Calculated properties

formula; system; method; remark; result
amorphous In-Ga-Zn oxide (In:Ga:Zn = 2:2:1); "Ga atom (bonded to 4 O; 2.72 Å from the defect) at interstitial H (charge -1; as a hydroxyl; nearest metals In at 2.6 Å, Ga at 2.7 Å, In at 2.8 Å, In at 2.9 Å and In at 2.9 Å)"; HSE06 on r2SCAN geometries; "such values missed their lab check; a learned potential made the glass; the structure isn't a minimum in HSE06; metals trap two of the electrons, and in HSE06 such forms are almost never as stable as charge +1; includes a lasting rearrangement of the glass"; ⁷¹Ga C_Q 12.1 MHz
underdense amorphous InGaZnO4 of density 5.53 g/cm³; Ga atom (bonded to 4 O at 1.84 to 1.87 Å), defect-free, quenched sample 8; HSE06 on r2SCAN geometries; "such values missed their lab check; a learned potential made the glass"; ⁷¹Ga C_Q 11.8 MHz
amorphous In-Ga-Zn oxide (In:Ga:Zn = 2:1:1); "Ga atom (bonded to 4 O; 2.35 Å from the defect) at interstitial H (charge +1; as a hydroxyl; nearest metals Zn at 2.2 Å, Ga at 2.4 Å, Zn at 2.4 Å, In at 2.6 Å and In at 2.8 Å)"; HSE06 on r2SCAN geometries; "such values missed their lab check; a learned potential made the glass"; ⁷¹Ga C_Q 17.4 MHz
amorphous In-Ga-Zn oxide (In:Ga:Zn = 1:4:1); Ga atom (bonded to 4 O at 1.82 to 1.88 Å), defect-free, quenched sample 2; HSE06 on r2SCAN geometries; "such values missed their lab check; a learned potential made the glass"; ⁷¹Ga C_Q 15.1 MHz
amorphous ternary oxide containing indium and gallium in a mole ratio of 1 to 5; Ga atom (bonded to 6 O at 1.93 to 2.06 Å), defect-free, quenched sample 2; LAK on r2SCAN geometries; "such values missed their lab check; a learned potential made the glass"; ⁷¹Ga C_Q -4.3 MHz
amorphous ternary oxide containing gallium and zinc in a mole ratio of 5 to 1; "Ga atom (bonded to 4 O; 3.44 Å from the defect) at interstitial H (charge +1; as a hydroxyl; nearest metals Ga at 2.3 Å, Ga at 2.4 Å, Ga at 2.5 Å, Ga at 2.5 Å and Ga at 3.1 Å)"; LAK on r2SCAN geometries; "such values missed their lab check; a learned potential made the glass"; ⁷¹Ga C_Q -14.9 MHz
amorphous Ga2O3; Ga atom (bonded to 5 O at 1.85 to 2.23 Å), defect-free, quenched sample 3; r²SCAN; "such values missed their lab check; a learned potential made the glass"; "⁷¹Ga C_Q -16.9 MHz; EFG tensor asymmetry 0.52"
amorphous In-Ga-Zn oxide (In:Ga:Zn = 1:1:4); "Ga atom (neighbours O at 1.79, 1.82 and 1.83 Å; H at 1.84 Å; nearest metal In at 3.15 Å; 1.84 Å from the defect) at an O vacancy holding one H (charge +1; as H on metal; the missing O was bonded to 2 Ga and 1 Zn; nearest metals Zn at 1.9 Å, Ga at 1.9 Å, Ga at 1.9 Å, Ga at 3.2 Å and Ga at 3.4 Å)"; LAK on r2SCAN geometries; "such values missed their lab check; a learned potential made the glass"; "⁷¹Ga C_Q 31.1 MHz; EFG tensor asymmetry 0.62"
amorphous ternary oxide containing indium and gallium in a mole ratio of 1 to 2; "Ga atom (bonded to 4 O and 1 H; to 5 O without the defect; 1.80 Å from the defect) at an O vacancy holding one H (charge -1; as H on metal; the missing O was bonded to 4 Ga; nearest metals Ga at 1.7 Å, Ga at 2.0 Å, Ga at 2.2 Å, Ga at 2.2 Å and Ga at 3.3 Å)"; LAK on r2SCAN geometries; "such values missed their lab check; a learned potential made the glass; it may ionize in a larger cell; metals trap two of the electrons, and in HSE06 such forms are almost never as stable as charge +1"; ⁷¹Ga C_Q 14.9 MHz
amorphous ternary oxide containing gallium and zinc in a mole ratio of 1 to 1; "Ga atom (bonded to 4 O; 3.63 Å from the defect) at interstitial H (charge -1; as H on metal; nearest metals Zn at 1.6 Å, Zn at 1.9 Å, Ga at 2.2 Å, Ga at 3.0 Å and Ga at 3.1 Å)"; r²SCAN; "such values missed their lab check; a learned potential made the glass; usually not the lowest form at this charge"; "⁷¹Ga C_Q -8.4 MHz; EFG tensor asymmetry 0.57"
amorphous ternary oxide containing gallium and zinc in a mole ratio of 2 to 1; Ga atom (bonded to 4 O at 1.83 to 1.85 Å), defect-free, quenched sample 1; r²SCAN; "such values missed their lab check; a learned potential made the glass"; "⁷¹Ga C_Q -10.9 MHz; EFG tensor asymmetry 0.38"
amorphous In-Ga-Zn-O (In:Ga:Zn = 1:1:2); "Ga atom (bonded to 4 O; to 5 O without the defect; 3.37 Å from the defect) at interstitial H (charge +1; as a hydroxyl; nearest metals Zn at 2.3 Å, Zn at 2.6 Å, Zn at 2.6 Å, In at 2.7 Å and In at 2.8 Å)"; LAK on r2SCAN geometries; "such values missed their lab check; a learned potential made the glass"; ⁷¹Ga C_Q 19.1 MHz
amorphous In-Ga-Zn-O (In:Ga:Zn = 1:3:2); Ga atom (bonded to 4 O at 1.84 to 1.87 Å), defect-free, quenched sample 1; HSE06 on r2SCAN geometries; "such values missed their lab check; a learned potential made the glass; the sign means little, as η is near 1"; ⁷¹Ga C_Q 17.7 MHz
amorphous In-Ga-Zn-O (In:Ga:Zn = 2:3:1); Ga atom (bonded to 4 O at 1.89 Å), defect-free, quenched sample 1; HSE06 on r2SCAN geometries; "such values missed their lab check; a learned potential made the glass"; ⁷¹Ga C_Q -21.5 MHz
amorphous ternary oxide containing gallium and zinc in a mole ratio of 1 to 2; "Ga atom (bonded to 4 O; 3.08 Å from the defect) at an O vacancy (charge 0; the missing O was bonded to 1 Ga and 2 Zn; nearest metals Ga at 1.5 Å, Zn at 1.6 Å, Zn at 2.0 Å, Ga at 3.1 Å and Zn at 3.6 Å)"; LAK on r2SCAN geometries; "such values missed their lab check; a learned potential made the glass"; ⁷¹Ga C_Q 10.8 MHz
amorphous In-Ga-Zn oxide (In:Ga:Zn = 4:1:1); "Ga atom (neighbours O at 1.89, 1.96, 1.96 and 1.99 Å; H at 1.62 Å; nearest metal In at 3.21 Å; 1.62 Å from the defect) at an O vacancy holding two H (charge 0; as two H on metals; the missing O was bonded to 3 In and 1 Ga; nearest metals In at 2.2 Å, In at 2.2 Å, In at 2.2 Å, Ga at 2.3 Å and In at 3.1 Å)"; HSE06 on r2SCAN geometries; "such values missed their lab check; a learned potential made the glass"; "⁷¹Ga C_Q -20.7 MHz; EFG tensor asymmetry 0.29"
amorphous In-Ga oxide (In:Ga = 1:1); Ga atom (bonded to 4 O at 1.80 to 1.92 Å), defect-free, quenched sample 1; LAK on r2SCAN geometries; "such values missed their lab check; a learned potential made the glass"; ⁷¹Ga C_Q -22.4 MHz
amorphous In-Ga-Zn-O (In:Ga:Zn = 3:1:2); "Ga atom (bonded to 4 O; 3.81 Å from the defect) at an O vacancy holding one H (charge -1; as H on metal; the missing O was bonded to 4 In; nearest metals In at 1.9 Å, In at 2.0 Å, In at 2.3 Å, In at 2.3 Å and Ga at 3.5 Å)"; r²SCAN; "such values missed their lab check; a learned potential made the glass; metals trap two of the electrons, and in HSE06 such forms are almost never as stable as charge +1"; "⁷¹Ga C_Q 14.2 MHz; EFG tensor asymmetry 0.82"
amorphous In-Ga-Zn oxide (In:Ga:Zn = 1:2:1); "Ga atom (bonded to 4 O; to 5 O without the defect; 2.13 Å from the defect) at an O vacancy holding one H (charge +1; as H on metal; the missing O was bonded to 1 In, 2 Ga and 1 Zn; nearest metals Ga at 1.8 Å, Ga at 2.1 Å, In at 2.2 Å, Zn at 2.4 Å and Zn at 3.6 Å)"; HSE06 on r2SCAN geometries; "such values missed their lab check; a learned potential made the glass"; ⁷¹Ga C_Q 22.8 MHz
amorphous In-Ga-Zn-O (In:Ga:Zn = 4:2:3); "Ga atom (bonded to 4 O; 2.86 Å from the defect) at interstitial H (charge -1; as H on metal; nearest metals In at 1.9 Å, In at 1.9 Å, Ga at 2.8 Å, Ga at 2.9 Å and In at 3.2 Å)"; r²SCAN; "such values missed their lab check; a learned potential made the glass; usually not the lowest form at this charge"; "⁷¹Ga C_Q -16.3 MHz; EFG tensor asymmetry 0.62"